{"compound": "tetradymite (Bi2Te2S)", "space_group": "R-3m", "system": "S 2p core level, reference: 2H-TaS2, in space group 194", "method": "r²SCAN", "binding energy below the valence band edge [eV]": 160.62, "core-level binding energy shift [eV]": -0.19, "initial-state term of the binding energy shift ΔEB [eV]": 0.05, "core-level shift due to final-state effects [eV]": -0.24}